Simulation summary

* Ba₄LiAg₃P₄ [Imm2, no. 44]: AM05 (remark: doubtful: it includes the strain energy of another functional's geometry) excess enthalpy over a mechanical mixture of P63/mmc BaAgP and P63/mmc BaLiP -0.262 meV atom⁻¹